Calculated properties

Compound  System  Functional  Remark  Result
otherwise clean Si (001)-2×1 surface with +3.0% in-plane lattice strain  reaction Cl* + H* → HCl(g) (recombinative desorption) at neighbouring atoms of two dimers in one row (Si-Cl and Si-H), 2.51 nm² cell  HSE06-D3(BJ)//r2SCAN+rVV10  not checked against measurements; a bare dimer is flat rather than buckled in some state; on this stretched face a flat dimer may be lower  net reaction energy to the desorbed, separated products 2.81 eV; reaction energy to the adsorbed products, before desorption 2.39 eV; desorption energy E_des (gaseous product) 0.42 eV
reaction Rh(C2H4)(Cp)* → Rh(Cp)* + C2H4* on Al/Rh-terminated RhAl(110)  -  r2SCAN+rVV10//rev-vdW-DF2  this method puts whole depositions too far uphill  ΔrE for separately adsorbed species -0.49 eV
bare W(110)  reaction MoO2Cl2 → MoO2Cl* + Cl* at a full inhibitor layer of bis(dimethylamino)dimethylsilane (bound by SiMe2(NMe2)2 → SiC4H12N* + C2H6N*; 1.3 per nm²), less one molecule per cell,, 1.48 nm² cell  rev-vdW-DF2//r2SCAN+rVV10  not checked against measurements  E(adsorbed products) − E(separated reactants) -4.93 eV
bare Cu(111)  reaction [C5HF6O2]* + Hf(NMe2)4 → NMe2* + [C5HF6O2]Hf(NMe2)3* (Hf(NMe2)4 = tetrakis(dimethylamido)hafnium) at a full inhibitor layer of hexafluoroacetylacetone (enol) (bound by Hhfac → C5HO2F6* + ½ H2; 2.7 per nm²), 1.48 nm² cell  r2SCAN+rVV10  not checked against measurements; a surface atom is drawn up, over an unknown barrier  E(adsorbed products) − E(separated reactants) 0.15 eV